Ba2SrZrTi2O9 [P-3m1, no. 164] was studied in MACE-MPA-0+D3(BJ) (machine-learned potential) (remark: doubtful: the cell and its end members may not have kept one structure), where its mixing enthalpy with respect to P-3m1 Ba3ZrTi2O9 and P-3m1 Sr3ZrTi2O9 equals 1.153 meV atom⁻¹.